Li2TaNbO6 (R3), neutral Li vacancy (site 2 of 2), 40-atom cell, from the pure elements / PW91 (remark: doubtful: it includes the strain energy of another functional's geometry) / formation energy 5.2 eV
Mo3SSe3Te2, neutral Mo vacancy (next to 2 S, 2 Se and 2 Te) in a sheet, 27-atom cell, from the pure elements / DFT (PBEsol) / formation energy 5.0 eV
tetragonal ordered W0.75Mo0.25O3 (No. 75), neutral vacancy on the tungsten sublattice (VW) (site 2 of 3), 32-atom cell, μ_i = μ_i(pure element) / DFT (PBEsol) (remark: doubtful: it includes the strain energy of another functional's geometry) / formation energy 18.5 eV
tetragonal Ga2S2Te (No. 109), neutral vacancy on the tellurium sublattice (VTe), 30-atom cell, μ_i = μ_i(pure element) / DFT (PBEsol) / formation energy 2.1 eV
orthorhombic WMo2Si6 (No. 21), neutral vacancy on the tungsten sublattice (VW), 36-atom cell, μ_i = μ_i(pure element) / r²SCAN+SOC (remark: doubtful: it includes the strain energy of another functional's geometry) / formation energy 2.6 eV
HfTiSi4 (F222), neutral Hf vacancy, 36-atom cell, from the pure elements / PET-MAD-S 1.6 (machine-learned potential) / formation energy 3.9 eV
B1 common salt, neutral vacancy on the chlorine sublattice (VCl), Na-rich case, periodic cell with 32 atoms / DFT-LDA (remark: doubtful: it includes the strain energy of another functional's geometry) / formation energy 0.9 eV
rhombohedral PbCdSSe (No. 160), neutral vacancy on the selenium sublattice (VSe), 28-atom cell, μ_i = μ_i(pure element) / rev-vdW-DF2 / formation energy 2.2 eV